Calculated properties

We ran HSE06-D3(BJ)//r2SCAN+rVV10 with a CCSD(T) cluster correction on the reaction O-SiH3* + AcOH → O-SiH2(OAc)* + H2 (co-reactant's ligand exchange; following O-H* + SiH3(NiPr2) → O-SiH3* + HNiPr2; the grafted Si is bonded to one O of the surface) on α-cristobalite SiO2(101) with 4.9 single silanols per nm² (1.63 nm² cell) (remark: not checked against measurements) and found that its binding energy of the reactant to the surface (negative if bound) is -0.85 eV, its reaction energy from separated reactants to separated products is -1.15 eV, its E(adsorbed products before desorption) − E(separated reactants) is -1.19 eV and its desorption energy of the gas-phase product is 0.04 eV.